Calculated properties

1. underdense amorphous InGaZnO4 of density 5.24 g/cm³, O atom (bonded to 2 Ga and 1 Zn; 2.97 Å from the defect) at an O vacancy holding one H (charge +1; as H on metal; the missing O was bonded to 2 In and 2 Zn; nearest metals In at 2.0 Å, Zn at 2.2 Å, In at 2.2 Å, Zn at 2.3 Å and Ga at 3.4 Å): r2SCAN meta-GGA (remark: such values missed their lab check; a learned potential made the glass) NQCC C_Q for ¹⁷O 4.15 MHz, asymmetry parameter of the nuclear quadrupole interaction 0.69